Simulation summary

According to r2SCAN+SOC + Boltzmann transport with a constant mean free path, Hf<sub>5</sub>Sn<sub>3</sub> (space group P6<sub>3</sub>/mcm) (r2SCAN structure) (remark: the same calculation in r2SCAN missed its lab check) has a Hall carrier density at 295 K from the absolute value of the average Hall coefficient of 2.51 ×10²² cm⁻³ and a ratio of Hall mobility to mean free path (in nm) at 295 K of 0.892 cm²/Vs.
According to HSE06 + Boltzmann transport with a constant mean free path, TaFeP (space group Pnma) (r2SCAN structure, axes b < a < c) (remark: the same calculation in r2SCAN missed its lab check) has a Hall carrier density at 295 K from the absolute value of the average Hall coefficient of 3.48 ×10²² cm⁻³ and a ratio of Hall mobility to mean free path (in nm) at 295 K of 0.474 cm²/Vs.
At the LAK + Boltzmann transport with a constant mean free path level, SnNb<sub>3</sub>S<sub>6</sub> (space group P6<sub>3</sub>/mcm) (r2SCAN structure) (remark: the same calculation in r2SCAN missed its lab check; so anisotropic that a polycrystal's value can lie far from the mean; numerically unsure, as it hardly conducts in one direction) shows a Hall carrier density at 295 K from the absolute value of the average Hall coefficient of 0.414 ×10²² cm⁻³.
According to HSE06 + Boltzmann transport with a constant mean free path, CaZn<sub>5</sub> (space group P6/mmm) (r2SCAN structure) (remark: the same calculation in r2SCAN missed its lab check) has a Hall carrier density at 295 K from the absolute value of the average Hall coefficient of 4.64 ×10²² cm⁻³ and a ratio of Hall mobility to mean free path (in nm) at 295 K of 1.13 cm²/Vs.
According to r2SCAN + Boltzmann transport with a constant mean free path, A15 Mo<sub>3</sub>Ga (space group Pm-3n) (r2SCAN structure) (remark: this method missed its lab check) has a Hall carrier density at 295 K from the absolute value of the average Hall coefficient of 3.01 ×10²² cm⁻³ and a ratio of Hall mobility to mean free path (in nm) at 295 K of 1.56 cm²/Vs.
According to PBEsol + Boltzmann transport with a constant mean free path, Os<sub>4</sub>Al<sub>13</sub> (space group C2/m) (r2SCAN structure, axes b < c < a) (remark: the same calculation in r2SCAN missed its lab check; so anisotropic that a polycrystal's value can lie far from the mean) has a Hall carrier density at 295 K from the absolute value of the average Hall coefficient of 0.754 ×10²² cm⁻³ and a ratio of Hall mobility to mean free path (in nm) at 295 K of 3.42 cm²/Vs.
According to r2SCAN+SOC + Boltzmann transport with a constant mean free path, Sr<sub>2</sub>Rh (space group Fm-3m) (r2SCAN structure) (remark: the same calculation in r2SCAN missed its lab check; the lattice has imaginary phonons at 295 K in one or more functionals) has a Hall carrier density at 295 K from the absolute value of the average Hall coefficient of 5.98 ×10²² cm⁻³ and a ratio of Hall mobility to mean free path (in nm) at 295 K of 0.623 cm²/Vs.
According to r2SCAN+SOC + Boltzmann transport with a constant mean free path, LuRh<sub>2</sub> Laves phase (r2SCAN structure) (remark: the same calculation in r2SCAN missed its lab check) has a Hall carrier density at 295 K from the absolute value of the average Hall coefficient of 4.79 ×10²² cm⁻³ and a ratio of Hall mobility to mean free path (in nm) at 295 K of 0.831 cm²/Vs.